r2SCAN+rVV10 with HSE06 band edges gives a Mg dopant on an In site (MgIn) in 2H-AsIn a (0/-) charge transition level above the VBM of 0.04 eV and a (0/-) charge transition level below the CBM of 0.43 eV.
r2SCAN with HSE06 band edges predicts that a Ba vacancy defect (VBa) in Ba2HfO4 in I4/mmm, no. 139 has a (-/2-) charge transition level above the VBM of 1.07 eV and a (-/2-) charge transition level below the CBM of 3.79 eV.
DD-RSH-CAM predicts that a F vacancy defect (VF) in ordered Ga0.5Al0.5F3 in R-3, no. 148 (remark: further charges may be stable) has a (+/-) charge transition level above the VBM of 10.01 eV and a (+/-) charge transition level below the CBM of 3.64 eV.
HSE06 hybrid DFT predicts that a Mg self-interstitial (Mg_i) in rutile F2Mg in P4_2/mnm, no. 136 (remark: further charges may be stable) has a (2+/0) charge transition level above the VBM of 8.04 eV and a (2+/0) charge transition level below the CBM of 1.44 eV.